At the r²SCAN level, Al-site Ni at the [1-10] symmetric tilt Σ3 (112) grain boundary in CsCl-type RuAl (one solute atom per 0.87 nm²) (remark: not checked against measurements; a lower, rearranged form isn't counted; the host has moments that may be an artifact) shows a segregation energy from a substitutional site in bulk RuAl (negative if bound) (most stable site) of -0.23 eV.